We ran ωB97M-V/SMD//B3LYP-D4 with no outer waters on aqueous complex formation ([Hf(OH)2(H2O)6]^2+ + H3PO4 = [Hf(HPO4)(H2O)6]^2+ + 2 H2O) (ligand, in any protonation state: phosphate) (remark: not checked against measurements, and ωB97M-V/SMD's mean absolute error on binding constants is 8.1 log units) and found that its log10 of the equilibrium constant at 25 °C is 8.3 and its standard Gibbs energy of reaction at 25 °C is -47.7 kJ/mol.

When the band of the bend of OH bonded to Hf (one mode per cell) at the reacting site before the step O-H* + HfBr4 → O-HfBr3* + HBr on OH-covered monoclinic HfO2(-111) (2.3 terminal OH nm⁻², 2.3 bridging OH nm⁻²) (supercell cross-section 1.3 nm²) is calculated with r2SCAN+rVV10 (remark: such values missed their lab check in r2SCAN+rVV10), the harmonic wavenumber is 690 cm-1.

We ran detailed balance with unit sticking on optB88-vdW//rev-vdW-DF2 on CH3OH adsorbed on Si-terminated t-MoSi2(112) (remark: the same calculation in rev-vdW-DF2 missed its lab check on binding energies) and found that its log10 of the desorption rate constant in s⁻¹ (200 °C) is 9.5, its log10 of the desorption rate constant in s⁻¹ (300 °C) is 10.6 and its log10 of the desorption rate constant in s⁻¹ (400 °C) is 11.3.

We ran PBEsol on HSE06 geometries on the point defect F_i in cubic indium sesquioxide (charge 0, spin 1/2, about C1 symmetry, nucleus: In with 6 O at 2.11 to 2.24 Å, 4.64 Å from the atom with the most spin) (remark: the isotropic part lacks core polarization) and found that its isotropic ¹¹⁵In hyperfine coupling a is -35.4 MHz and its axial ¹¹⁵In hyperfine coupling b (A∥ = a + 2b) is 2.32 MHz.

When O⁻ formation from gaseous P(O)H by electron-induced ion-pair dissociation, leaving PH⁺ is calculated with B2GP-PLYP-D3(BJ)//ωB97X-D3(BJ) (remark: not checked against measurements), the thermochemical threshold energy at 0 K is 14.42 eV.

We ran transition-state theory on RPBE with r2SCAN+rVV10's prefactor on one adsorbed N atom on an Ir(111) substrate (remark: the same calculation in r2SCAN+rVV10 missed its lab check on barriers) and found that its rate per path of hopping in the easiest direction (25 °C) is 200 s⁻¹, its rate per path of hopping in the easiest direction (100 °C) is 29000 s⁻¹, its rate per path of hopping in the easiest direction (250 °C) is 8.3e+06 s⁻¹ and its rate per path of hopping in the easiest direction (400 °C) is 1.9e+08 s⁻¹.

When gaseous MoCp2Br2 (name: dibromobis(cyclopentadienyl)molybdenum) is calculated with ωB97X-D3(BJ), the shortest Mo-C distance (center to ligand) is 2.215 Å, the longest Mo-C distance (center to ligand) is 2.365 Å, the Mo-Br distance (center to ligand) is 2.584 Å, the Br-Mo-Br angle is 82 degrees, the smallest Br-Mo-Cp angle is 106 degrees and the largest Br-Mo-Cp angle is 107 degrees.

When an O atom (bonded to 1 In and 3 Zn; 2.66 Å from the defect) at interstitial H (charge +1; as a hydroxyl; nearest metals Zn at 2.3 Å, In at 2.6 Å, In at 2.7 Å, In at 2.7 Å and Zn at 3.0 Å) in amorphous In-Ga-Zn oxide (In:Ga:Zn = 5:1:3) is calculated with LAK on r2SCAN geometries (remark: such values missed their lab check; a learned potential made the glass), the quadrupole coupling C_Q of ¹⁷O is -2.33 MHz.

When a Zn atom (bonded to 4 O at 1.90 to 2.17 Å) in amorphous InGaZnO4 generated with a cooling rate of 3 K/ps (undefected host, quenched structure no. 5) is calculated with LAK on r2SCAN geometries (remark: such values missed their lab check; a learned potential made the glass), the quadrupole coupling C_Q of ⁶⁷Zn is 27.7 MHz.

When a single Mo adatom on Cu(100) covered by one pseudomorphic Zn layer is calculated with r2SCAN+rVV10 (remark: this method missed its lab check on metal adatoms; the added element's arrangement is assumed; one such structure, met by chance), the adsorption energy from the free atom, once it has entered or rearranged the surface is -3.949 eV.

When the point defect Fe_i in beta-trisilicon tetranitride in P6_3/m, no. 176 (in the most stable geometry along its diffusion pathway) is calculated with r²SCAN (remark: not checked against measurements), the relaxation volume (charge 0) is 1.5 Å³.

When an O atom (bonded to Mo, and to Si of the surface; one of 2 alike) of intact adsorbed MoO2Cl2 on clean NiSi(010) (Pnma setting, b the shortest axis) (surface coverage 0.89 nm⁻²) is calculated with RPBE ΔSCF on r2SCAN+rVV10 geometries (remark: not checked against measurements; the thin slab distorts; the surface is metastable, as it has a lower form), the core-level O 1s binding-energy shift (relative to O bonded to Mo in gaseous MoO2Cl2, after adding the adsorbate-free surface's work function) is -3.65 eV.

When the point defect V_B in c-boron nitride (charge 0, spin 3/2, about Td symmetry, nucleus: B with 4 N at 1.56 Å, 2.88 Å from the atom with the most spin, mean of 12 alike) is calculated with DD-PBE0 on HSE06 geometries, the isotropic ¹¹B hyperfine coupling a is -0.72 MHz, the axial ¹¹B hyperfine coupling b (A∥ = a + 2b) is 0.31 MHz, the quadrupole coupling eQVzz/h of ¹¹B is 0.01 MHz and the net spin on the atom (in its Voronoi cell) is -0.002 electrons.

When the reaction in which water, assisted by HF, cleaves the Ge–F bond of [GeF4-F]⁻ in aqueous solution (3 additional explicit water molecules, 1 M etchant, associative mechanism) is calculated with ωB97M-V/SMD//B3LYP-D4 (remark: this method missed its lab check; the change with temperature is unreliable), the Gibbs energy barrier at 80 °C (largest rise from the reactants or any minimum reached first) is 65.2 kJ/mol and the log10 of the Eyring rate per bond in s⁻¹ (80 °C, 1 mol/L of etchant) is 3.2.

We ran PBE0-D3(BJ) on gaseous W(C6H6)2 and found that its dipole moment is 0.01 D, its HOMO energy is -3.87 eV, its calculated HOMO-LUMO gap is 3.20 eV, its zero-point energy is 533.7 kJ/mol and its standard entropy at 298 K is 396 J/(mol K).

When indium-doped germanium (Fd-3m) with a substitutional dopant concentration of 3.4×10²⁰ cm⁻³ (0.781 at.%) (regularly spaced neutral dopants, constrained to the pristine r2SCAN cell, no SO coupling, CBM assigned to the L point) is calculated with r²SCAN (remark: the same calculation in HSE06 missed its lab check), the rise of the absorption edge is 0.364 eV, the optical effective mass of the holes is 0.274 m_e and the unscreened plasma energy is 1.31 eV.

We ran ωB97M-V/SMD//B3LYP-D4 on the aqueous reaction H2O + H10O7Si5 (SMILES O[Si]1(O)O[SiH2]O[SiH2]O[SiH2]O[SiH2]O1) → Si(OH)3(OSiH2OSiH2OSiH2OSiH2OH) (undissociated molecules at 1 mol/L in pure water, no explicit solvent) (remark: checked against only a few measurements) and found that its Gibbs energy of reaction at 25 °C is 24.7 kJ/mol and its electronic energy of reaction is -6.2 kJ/mol.

When randomly distributed substitutional Al on Sc sites in cubic scandium trialuminide in Pm-3m, no. 221 (defect-to-lattice-site ratio 12.0:100, corresponding to 48% of the scandium positions) is calculated with r2SCAN on PBEsol geometries, the rough share of the projected density of states at the Fermi level (on Sc) is 49 % and the rough share of the projected density of states at the Fermi level (on Al) is 51 %.

When gas-phase SnH3I fragmenting into SnH2I and atomic hydrogen is calculated with CCSD(T)//ωB97X-D3(BJ) (remark: not checked against measurements), the bond dissociation energy at 0 K is 3.10 eV.

When SiGe (F-43m) at a substitutional Ga doping level of 8.7×10²⁰ cm⁻³ (Si-site dopant fraction x = 3.7%) (ordered alloy, neutral dopants in a periodic supercell, undoped r2SCAN lattice parameters, without SOC) is calculated with HSE06 on r2SCAN geometries (remark: this method missed its lab check), the optical effective mass (undoped host with as many holes in rigid bands) is 0.329 m_e and the unscreened plasma energy (undoped host with as many holes in rigid bands) is 1.91 eV.

When gaseous VEtCl3⁺ (cation of: trichloro(ethyl)vanadium) is calculated with ωB97M-V//ωB97X-D3(BJ), the ground-state spin multiplicity is 1.

We ran HSE06 on r2SCAN+rVV10 geometries on 2H-MoS2 (P63/mmc) containing 2.3×10²¹ cm⁻³ substitutional As_S defects (6.25% of S sites) (bulk layered structure, periodically repeated neutral impurities, r2SCAN+rVV10 lattice of the pure host, spin-orbit coupling not included) (remark: this method missed its lab check) and found that its calculated change in the band gap on doping (between the host-like band edges) is -0.279 eV.

We ran r2SCAN ΔSCF on r2SCAN+rVV10 geometries on an F atom (bonded to Hf; one of 4 alike) of intact adsorbed HfF4 on silanol-terminated SiO2 (α-cristobalite, (101) face) with 4.9 single ≡Si–OH sites per nm² (surface coverage 0.61 nm⁻²) (remark: its lab check passed, but had no case like this) and found that its core-level F 1s binding energy (from the vacuum level of the adsorbate-free surface, calibrated to one measured line) is 690.95 eV.

When the isolated neutral Cl–Cl diatomic system (zero of energy at infinitely separated atoms, lowest electronic state obtained) is calculated with scalar-relativistic LDA (remark: not checked against measurements), the interaction energy (1 Å apart) is 74.51 eV, the interaction energy (1.1 Å apart) is 44.67 eV, the interaction energy (1.2 Å apart) is 25.76 eV, the interaction energy (1.3 Å apart) is 13.92 eV, the interaction energy (1.4 Å apart) is 6.555 eV and the interaction energy (1.5 Å apart) is 2.023 eV.

We ran ωB97X-D3(BJ) on gaseous WCl5(NEtMe) (name: pentachloro(ethylmethylamido)tungsten) and found that its largest Cl-W-N angle is 176 degrees.

When self-trapped holes (a peroxide at charge +2) in amorphous In-Ga-Zn oxide (In:Ga:Zn = 1:1:4) (charge +2, as a peroxide ion, with O bonded to Zn at 1.98 Å, Zn at 2.06 Å, Zn at 2.13 Å, and O bonded to Zn at 2.00 Å) is calculated with r²SCAN (remark: a learned potential made the glass; the holes would rather be in the valence band), the O-O bond length is 1.518 Å, the highest harmonic wavenumber of the defect's atoms, with the host held is 794 cm-1 and the mean Bader charge of that O is -0.72 e.

When PtF3/PtSi(011), Si-terminated, axes b < a < c is calculated with detailed balance with unit sticking on rev-vdW-DF2 (remark: this method missed its lab check on binding energies; some starts fell apart, so it may be short-lived), the log10 of the desorption rate constant in s⁻¹ (200 °C) is -37.3, the log10 of the desorption rate constant in s⁻¹ (300 °C) is -27.8 and the log10 of the desorption rate constant in s⁻¹ (400 °C) is -21.1.

When the point defect Os_Si in cubic osmium monosilicide in Pm-3m, no. 221 is calculated with RPBE + defect scattering theory (remark: not checked against measurements; spin-orbit coupling would change it), the residual resistivity in the dilute limit is 30.7 μΩ cm per at.%.

We ran LAK on r2SCAN geometries on a Zn atom (bonded to 4 O; 3.40 Å from the defect) at interstitial H (charge -1; as a hydroxyl; nearest metals Zn at 2.4 Å, Zn at 2.4 Å, In at 2.5 Å, In at 2.6 Å and Zn at 3.4 Å) in non-crystalline In-Zn oxide of metal composition In:Zn = 1:3 (remark: such values missed their lab check; a learned potential made the glass; it may ionize in a larger cell; metals trap two of the electrons, and in HSE06 such forms are almost never as stable as charge +1) and found that its quadrupole coupling C_Q of ⁶⁷Zn is -23.5 MHz.

We ran rev-vdW-DF2 on an ordered monolayer of the phosphonic acid C4H11O3P (R-PO(OH)2 → RPO3H* + ½ H2, R = butyl) on clean tantalum (110) surface (coverage 4.35 molecules nm⁻², 1 per surface cell) and found that its number of gauche bonds in the tails is 0 per cell, its mean number of bonds to the surface is 2 per molecule and its mean bond length from the molecule's O to the surface's Ta is 2.13 Å.

When the gas-phase reaction SiH3(CF3) → SiH3 + CF3 is calculated with PBE0-D3(BJ), the bond dissociation enthalpy at 298 K is 333.7 kJ/mol and the reaction entropy at 298 K and 1 bar is 169 J/(mol K).

When the gas-phase reaction Hf(OtBu)4 + H2S → Hf(OtBu)3(SH) + tBuOH is calculated with transition-state theory on r2SCAN-D4//PBE0-D3(BJ) (remark: not checked against measurements; the saddle lies below the separated products; the barrier from the reactants' complex may be much higher), the log10 of the rate per molecule in s⁻¹ under 100 Pa of the co-reactant (200 °C) is 0.1, the log10 of the rate per molecule in s⁻¹ under 100 Pa of the co-reactant (300 °C) is 0.1 and the log10 of the rate per molecule in s⁻¹ under 100 Pa of the co-reactant (400 °C) is 0.1.